* an adlayer of OH on Si-terminated hexagonal MoSi2(10-11), 1.07 nm² cell: RPBE//rev-vdW-DF2 (remark: not checked against measurements) mean formation energy per adsorbate at 0.9 per nm², against H$_2$O(g) and H$_2$(g) -0.69 eV, mean formation energy per adsorbate at 9.4 per nm², against H$_2$O(g) and H$_2$(g) -0.65 eV
* N(CH$_3$)$_2$ adlayer on the Si/Ti-terminated C54-TiSi$_2$(131) surface (a < b < c), in-plane cell area 1.11 nm²: r²SCAN+rVV10//rev-vdW-DF2 (remark: not checked against measurements) mean formation energy per adsorbate at 0.9 per nm², referenced to CH$_4$(g), NH$_3$(g) and H$_2$(g) 0.93 eV, mean formation energy per adsorbate at 1.8 per nm², referenced to CH$_4$(g), NH$_3$(g) and H$_2$(g) 0.91 eV, mean formation energy per adsorbate at 2.7 per nm², referenced to CH$_4$(g), NH$_3$(g) and H$_2$(g) 0.90 eV, mean formation energy per adsorbate at 3.6 per nm², referenced to CH$_4$(g), NH$_3$(g) and H$_2$(g) 1.02 eV, mean formation energy per adsorbate at 4.5 per nm², referenced to CH$_4$(g), NH$_3$(g) and H$_2$(g) 1.16 eV, mean formation energy per adsorbate at 5.4 per nm², referenced to CH$_4$(g), NH$_3$(g) and H$_2$(g) 1.34 eV
* molybdenum (321) surface with adsorbed NH$_2$, in-plane cell area 1.11 nm²: rev-vdW-DF2 mean formation energy per adsorbate at 12.6 per nm², against NH$_3$(g) and H$_2$(g) -0.91 eV, mean formation energy per adsorbate at 16.2 per nm², against NH$_3$(g) and H$_2$(g) -0.58 eV
* ruthenium (0001) surface with adsorbed HCOO, in-plane cell area 1.02 nm²: rev-vdW-DF2 (remark: a forced packing, past saturation) mean formation energy per adsorbate at 11.8 per nm², referenced to H$_2$O(g), CH$_4$(g) and H$_2$(g) 1.81 eV